Computed values

When Pt2SnHfTe8 [P2/m, #10] is calculated with r2SCAN+rVV10, the volumetric mass density is 8.143 g/cm³, the mean NN distance is 2.755 Å, the a is 6.961 Å, the lattice parameter b is 4.050 Å, the lattice parameter c is 12.36 Å and the β (conventional cell) is 90.70 °.

When Mg5Se4Te [I4/m, #87] is calculated with HSE, the volumetric mass density is 4.370 g/cm³, the mean NN distance is 2.684 Å, the a is 8.779 Å, the lattice parameter c is 5.571 Å and the average nearest-neighbor distance at the 6-coordinate Mg site is 2.781 Å.

We ran GGA-PBEsol on HgSn2ZnSe4 [P2/m, #10] and found that its volumetric mass density is 7.304 g/cm³, its mean NN distance is 2.785 Å, its a is 6.883 Å, its lattice parameter b is 4.050 Å, its lattice parameter c is 7.099 Å and its β (conventional cell) is 109.8 °.

When Zn3Cd3Se5Te [C2/m] is calculated with r²SCAN, the volumetric mass density is 6.494 g/cm³, the mean NN distance is 2.603 Å, the a is 12.85 Å, the lattice parameter b is 5.600 Å, the lattice parameter c is 8.012 Å and the β (conventional cell) is 110.5 °.